Calculated properties

Crystal & Symmetry & Case & Functional & Result \\
\hline
ScZr$_4$Os$_5$ & R-3m & pair: Sc Zr & a learned potential & lowest two-atom swap energy from a machine-learned potential (MLIP-relaxed cells, no DFT relaxation) 0.00 eV; MLIP energy of the most stable alternative ordering relative to the crystal (smallest cells, or any cell if clearly below the crystal, relaxed with the MLIP but not DFT) -1 meV per atom \\
Rb$_4$Bi$_4$O$_{11}$F & I4/mmm & - & r2SCAN+rVV10 & atomic volume 15.3 Å3/atom \\
Ca$_2$Tm$_6$CP$_6$ & Fm-3m & (111)-oriented surface & r²SCAN & surface energy γ 0.91 J m⁻² \\
CaTaNbO$_6$ & Pna2$_1$ & - & r²SCAN & B$_0$ 138 GPa \\
Ag3Mg2In3S8 & R-3m & - & r²SCAN & B$_0$ 79 GPa \\
ordered Cd$_{0.5}$Zn$_{0.5}$I$_2$ & P-43n & - & r²SCAN & calculated density 3.57 g/cc; energy above the lowest-energy combination of other phases 18 meV per atom; energy of cohesion 1.96 eV/atom \\
LiPbAt$_3$ & P3m1 & - & HSE & calculated min. direct gap 2.09 eV \\
Ba$_4$ScNb$_3$O$_{12}$ & Im-3m & - & r²SCAN & square root of the Fermi-surface average of v_F² 4.31 10⁵ m/s; a-axis plasma frequency 3.05 eV; b-axis plasma frequency 3.05 eV; unscreened plasma frequency along c 3.05 eV \\